Task: estimate the r2SCAN result for P substituting for Mo at the (211) twin boundary in C11b MoSi2 (one solute atom per 0.85 nm²) (remark: not checked against measurements; the solute relaxes over 1 Å off that site).
Answer: energy of the solute at its most stable segregation site minus that on a substitutional site in bulk MoSi2 -2.54 eV